DFT results

Compound & Symmetry & System & Theory & Remark & Result \\
\hline
Nb2CrMn & Fm-3m & +2% uniaxial strain along [001] & PET-OMat-S (machine-learned potential) & - & lowest Γ-point phonon frequency excluding acoustic modes (imaginary reported as negative) 211.0 1/cm \\
HfZrGeP & R3m & - & r2SCAN & - & D_calc 7.972 g/cm3; mean nearest-neighbor separation 2.642 Å; a-axis length 3.737 Å; cell parameter along the c axis 19.28 Å; mean Ge-site bond distance (CN = 6) 2.769 Å \\
akimotoite (magnesium metasilicate) & R-3 & +1.5% uniaxial strain along [1-100], other dimensions held & PBEsol & - & E_strain 2.626 meV atom⁻¹; uniaxial stress σ (positive in tension) 6.266 GPa \\
SnMgAsP & I2_12_12_1 & - & PBEsol & - & shear sound speed (polycrystalline) 2.438 km s⁻¹; Debye temperature from elastic constants 273.8 K \\
AgCuIn2Te4 & I-42m & - & r2SCAN & doubtful: the gap is so narrow that the bands may be inverted & hole eff. mass (directional harmonic avg.) 0.093 m₀ \\
Ga3InAu4Hf4 & P-43m & - & DD-r2SCANH & - & calculated energy band gap 0.82 eV \\
Li3SbS3Te & R3m & - & PBEsol & - & ε(0) 5.3 \\
InSiTe3 & P-31m & -0.8% uniaxial strain along [1-100] & rVV10 & doubtful: the gap is so narrow that the bands may be crossed or inverted & calculated direct band gap 0.487 eV \\
In2TeS4 & C2/m & -1.5% biaxial strain in the (001) plane & HSE06+D3 & - & cell volume per atom 26.9 Å³/atom \\
BaCdCu & P-6m2 & - & r2SCAN & - & (ρλ)_ab 14.03 10⁻¹⁶ Ω m²; bulk resistivity × MFP, c direction 18.54 10⁻¹⁶ Ω m² \\
Hf2TlN & P63/mmc & - & MS1 & - & cell volume per atom 16.7 Å³/atom \\
ZrTiAs2 & P63mc & - & PBEsol & - & bulk modulus 129 GPa \\
Ba2BiSbO5 & P21 & - & HSE06 & - & calculated energy band gap 3.00 eV \\
VCsOBr3Cl & P1 & - & PBEsol & - & Hill shear modulus 3.82 GPa; polycrystalline Young's modulus (Hill) 9.90 GPa; max. Γ phonon freq. (computed cell) 1046 1/cm; formation energy referenced to the C2 phases of CsVOCl4 and CsVOBr4 -0.100 meV atom⁻¹; Poisson's ratio from the Hill-averaged bulk and shear moduli 0.296; v_L (polycrystal) 1.872 km s⁻¹ \\
Fe2Nb5Ta & I4/mmm & - & PET-OMat-S (machine-learned potential) & without LO-TO splitting & highest-frequency Γ mode without LO–TO splitting 227 1/cm \\
Ca2C4N4Se3S & P1 & - & r2SCAN & doubtful & hole eff. mass (directional harmonic avg.) 1.488 m₀ \\